Formula, System, Functional, Remark, ¹⁷O NMR quadrupolar coupling parameter C_Q [MHz], Electric-field-gradient (EFG) asymmetry η
low-density amorphous InGaZnO4 (5.24 g/cm³), "O atom (bonded to 2 In, 1 Ga and 1 Zn; 3.17 Å from the defect) (the higher in coupling of 2 such) at an O vacancy (charge +2; the missing O was bonded to 2 Ga and 1 Zn; nearest metals Zn at 2.3 Å, Ga at 2.5 Å, Ga at 2.7 Å, In at 3.3 Å and Ga at 3.8 Å)", r²SCAN, such values missed their lab check; a learned potential made the glass; includes a lasting rearrangement of the glass, 2.19, 0.72